Simulation summary

trigonal Mo1 S1 Se3 W1 (P3m1), Sb substituting for Mo, substitution level 1/4; HSE06 (remark: doubtful); M_tot per cell 0.500 μ_B; highest spin moment of any atom 0.127 μ_B
HfSnO4 (Cmmm), (100) surface, 13.7 Å film; HSE06@PBE; ionization energy 8.74 eV
wurtzite CdS (P63mc), Au substituting for Cd, 1 in 18; r2SCAN; M_tot per cell 0.998 μ_B; highest spin moment of any atom 0.273 μ_B
WTiSi2 (P-6m2), (010) surface, 5.9 Å film; LDA (remark: doubtful: it includes the strain energy of another functional's geometry); surface energy σ 2.47 J/m^2
TaMo3Se8 (P-6m2), neutral Se-on-Mo antisite (site 2 of 2), 36-atom cell; LDA; electronic density of states near the Fermi level (within about 0.4 eV) 0.311 states/eV per atom
monoclinic Mo1 Se2 Te2 Zr1 (Pm), neutral Se antisite on the Te site (3-fold site), 24-atom supercell; rev-vdW-DF2; electronic density of states near the Fermi level (within about 0.4 eV) 0.504 states/eV per atom
orthorhombic Nb1 P2 Ta1 (Imm2), Zr substituting for Ta, substitution level 1/9; MACE-MPA-0 (machine-learned potential); substitution energy -0.66 eV
Al2AsSb (P2), Si substituting for Al (site 2 of 2), 1 in 12; LDA; substitution energy 1.65 eV
(0001) hexagonal Cd3 Sc1 surface (P6₃/mmc), film thickness 9.8 Å; PBEsol (remark: doubtful: it includes the strain energy of another functional's geometry); surface energy σ 0.99 J/m^2
Co2 Pd1, slab model of the (110) surface, ~7 Å slab cut parallel to {100} of the cubic parent structure, with Ag occupying the outermost Pd sites; rVV10; magnetization M 1.21 μ_B/atom
rhombohedral Al1 Fe1 La2 O6 (R3̄), neutral Al vacancy, 40-atom supercell; PBEsol; mean outward NN displacement Δr around the defect 0.175 angstrom; maximum change in position of a host atom 0.249 angstrom
L10 AgAu (P4/mmm); PW91; bulk modulus 110 GPa